Calculated properties

r2SCAN gives a Sn-for-Cr substitution (site 1 of 2) in Cr3C2 (chrome carbide) [Cmcm] (1 in 18) a substitution energy of 5.10 eV.

SOGGA gives Ga substituting for Ge (site 3 of 7) in Sn7Ge7Si2 [P3m1] (1 in 21) (remark: doubtful: it includes the strain energy of another functional's geometry) a substitution energy of 0.13 eV.

r2SCAN gives neutral Cu on the Cr site in CuCr2O4 (copper chromite) [Fd-3m] (28-atom cell) (remark: doubtful) a mean radial displacement of the defect's first coordination shell (positive outward) of 0.077 Å and a largest host-atom relaxation distance of 0.104 Å.

HISS predicts that a (0 0 1) slab of FePt2 [I41/amd] (11.5 Å film) has a work function φ of 4.97 eV.

r2SCAN+D3(BJ) gives a neutral Rb vacancy in RbO8 [P4/mmm] (36-atom cell) a mean radial displacement of the defect's first coordination shell (positive outward) of -0.024 Å and a largest host-atom relaxation distance of 0.064 Å.

r2SCAN predicts that a (10-11) slab of YAlSi2 [P-3m1] (13.5 Å film) has a work function φ of 4.33 eV.

r2SCAN gives a (0 1 0) slab of InGa4PAs4 [Imm2] (6.0 Å film) an electron affinity of 4.77 eV.

r2SCAN predicts that a N-for-S substitution (site 6 of 7) in Ta3WS7Se [Cm] (1 in 21) (remark: doubtful: it includes the strain energy of another functional's geometry) has a substitution energy of 1.30 eV.

DD-RSH-CAM predicts that GeS2 (germanium disulfide) [Fdd2] has a computed largest energy gap near the Fermi level of 4.511 eV and a computed E_LUMO − E_HOMO of 4.511 eV. Measurements on GeS2 (phase not stated) find a band gap of 3.4 eV.

r2SCAN predicts that K2SbBr5 [C2] has a hole effective mass (harmonic mean over directions) of 1.315 mₑ.

HISS gives neutral Sc on the Ga site (next to 5 Fe, 5 Ga and 2 Sc) in ScFe5Ga7 [Cm] (26-atom cell) a near-Fermi-level density of states (DOS, window half-width ≈ 0.4 eV) of 0.273 states/eV per atom, an electron spin polarization in an energy window around EF of -16.25 %, a net spin magnetization integrated over the cell of 24.89 μB and a maximum local spin moment of 3.008 μB.

PBEsol gives a (0 0 1) slab of orthorhombic EuCrO3 (8.0 Å film) (remark: not the ground state; doubtful: a label or description may not fit the structure that was computed) a mean nearest-neighbour (NN) spacing of 1.970 Å, a geometric slab thickness excluding atomic radii of 7.239 Å and a minimum interatomic distance of 1.767 Å.

mBEEF predicts that a (11-20) slab of Ba2PdSe [R-3m] (6.8 Å film) has an ionization potential of 3.23 eV.

MS-PBEl gives a (1 0 1) slab of Ti3Sb [I4/mcm] (9.3 Å film) a work function φ of 3.52 eV.

LDA predicts that a (1 1 0) slab of TaNbW2 [P4/mmm] (11.3 Å film) has a work function φ of 4.91 eV.

r2SCAN+rVV10 gives the (010) surface of AgCoF4 [Cmmm] (3.6 Å film) (remark: not the ground state) an ionization potential of 7.35 eV.

vdW-DF3-opt1 gives a neutral Zr-site vacancy (site 4 of 4) in Zr5Ti3N8 [Cmm2] (32-atom cell, from the pure elements) (remark: doubtful: it includes the strain energy of another functional's geometry) a ΔEf of 3.37 eV.

MN12-SX predicts that an Au-for-Cd substitution (site 1 of 4) in Cd4Zn2S5Se [P3m1] (1 in 12) (remark: doubtful: the run may have ended in a false, metastable or unconverged electronic or spin state) has a computed largest energy gap near the Fermi level of 1.039 eV, a net spin magnetization integrated over the cell of 0.000 μB and a maximum local spin moment of 0.001 μB.

r2SCAN+D3(BJ)+SOC gives a neutral Se-site vacancy (site 3 of 4) in Hf3TiSe8 [P-3m1] (36-atom cell, from the pure elements) (remark: doubtful: it includes the strain energy of another functional's geometry) a ΔEf of 2.22 eV.

SevenNet-l3i5+D3(BJ) (machine-learned potential) predicts that Sc2Te3 (scandium(III) telluride) [R-3c] has a compression modulus of 49 GPa.

PBEsol predicts that a (110) slab of Pt3Cu (about 10 Å thick ({100} on the underlying cubic axes), with Ni for the outermost Pt) has a net magnetic moment μ of 0.29 μ_B/atom.

PBEsol predicts that a neutral O interstitial in Ba3LaRu2O9 [P63/mmc] (30-atom cell, from the pure elements) (remark: doubtful) has a ΔEf of 0.42 eV.

PBEsol predicts that the (110) surface of LiTl [Pm-3m] (7.2 Å film) has a computed band gap of 0.00 eV.

r2SCAN predicts that the (100) surface of AlB5N6 [C2] (4.0 Å film) has an electron affinity of 5.97 eV.

r2SCAN gives a neutral Zr vacancy in HfZrN2 [P-6m2] (48-atom cell) a mean radial displacement of the defect's first coordination shell (positive outward) of 0.080 Å and a largest host-atom relaxation distance of 0.081 Å.

HSE06+D3 gives ZrWMoS6 [Cm] a cell length a of 12.59 Å, a lattice parameter b of 3.262 Å, a lattice parameter c of 9.787 Å, a mass per unit volume of 5.395 g/cm^3, a mean nearest-neighbour (NN) spacing of 2.409 Å and an angle β between the conventional lattice vectors a and c of 120.4 deg.

rev-vdW-DF2 predicts that a 2D sheet of Ge2AlTaO6 [R3] (2 layers) (remark: doubtful) has an electron affinity of 3.16 eV.

LDA predicts that a (1 0 0) slab of CaScTaIr2 [I-4m2] (4.3 Å film) (remark: doubtful: it includes the strain energy of another functional's geometry) has a surface formation energy of 1.63 J/m2.

PET-OMat-S+D3(BJ) (machine-learned potential) gives As substituting for Se in Zn4S2SeTe [I-4] (1 in 5) a substitution energy of 1.61 eV.

PBEsol gives a Br-for-S substitution (site 2 of 3) in wurtzite-stannite copper cadmium germanium sulfide [Pmn21] (1 in 16) a substitution energy of 0.99 eV.

HSE06 predicts that the (100) surface of Cs3AuGe4 [Pmmn] (7.1 Å film) has an electron affinity of 1.43 eV.

HSE06 gives Ba4Sr8Mg3In [I4mm] (remark: doubtful: it includes the strain energy of another functional's geometry) a heat of formation of -0.09 eV per atom.